Simulation summary

r2SCAN+rVV10 predicts that CoNiCu3 (space group I4mm, tetragonal) (remark: doubtful: it includes the strain energy of another functional's geometry) has a formation energy from the elements of 0.04 eV per atom. LDA predicts that ordered Cd0.75Hg0.25S0.75Se0.25 (space group Cm, monoclinic) has an electron effective mass of 0.05 m0. r2SCAN gives a neutral Ni vacancy in MnNi2Zn (space group Fm-3m, cubic) (calculated in a cell of 32 atoms) an average nearest-neighbor outward relaxation at the defect site of -0.082 Å and a largest displacement of a host atom of 0.101 Å. PBEsol predicts that ordered AlP0.5Sb0.5 (space group R3m, rhombohedral) has a volume of 24.6 A^3/atom. r2SCAN gives CrFeNi6 (space group P4/mmm, tetragonal) a lattice parameter a of 3.528 Å and a length of lattice vector c of 7.059 Å. r2SCAN predicts that the (11-20) SrAuAg2 surface (space group R3m, rhombohedral) (7.0 Å thick layer) has a γ_surf of 0.78 J/m2. TM gives CaGeO3 perovskite (space group Pnma, orthorhombic) a computed maximum gap around the Fermi energy of 2.559 eV and a computed occupied-unoccupied gap of 2.559 eV. optB88-vdW predicts that Sn substituting for Ga (5-fold site) in LaIrPtGa2 (space group Cmme) (1 in 12) has a density of states N(E) averaged over approximately E_F ± 0.4 eV of 0.534 states/eV per atom.